Calculated properties

monoclinic Pt3IrSi4 (space group Pm), -3% biaxial strain in the (001) plane by DFT-PBE -> calculated electronic band gap 0.00 eV